compound  space group  system  method  remark  result
SiSSe  -  nanosheet  PBE+D3(BJ)  -  formation energy -0.43 eV per atom
AuNaRb2O  P4/mmm  -  revPBE  -  mean electron effective mass 0.36 electron masses
SnPdAgCu  P21  superlattice period 2 + 2  GGA-PBE  -  density of states within about 0.4 eV of the Fermi level 0.348 states/eV per atom
PdNiCo2GeSi3  Pm  superlattice period 1 + 1  GGA-PBEsol  -  density 7.247 g/cm³; mean distance to the nearest neighbour 2.296 Å; lattice constant a 5.289 Å; lattice constant b 3.217 Å; lattice constant c 5.924 Å; β of the conventional cell 90.49 °
CsCaYTe3  Cmcm  -  GGA-PBE  -  lattice constant a 4.753 Å; lattice constant b 17.38 Å; lattice constant c 12.25 Å; density 4.231 g/cm³; mean distance to the nearest neighbour 3.158 Å; mean distance from Cs to its 13 nearest neighbours 4.352 Å
AsSbSe2Te  -  nanosheet, 180°-twisted bilayer, Se-on-As stacking  HSE03  -  calculated smallest direct gap 0.771 eV
InGaTe2  -  sheet, two layers, parallel, Te over Ga  PBE0+D3(BJ)-ATM  doubtful  electron affinity 3.52 eV
Zn2NiGaSb2  P-4m2  superlattice period 2 + 2  MACE-MPA-0 (machine-learned potential)  -  volume 20.5 Å³ per atom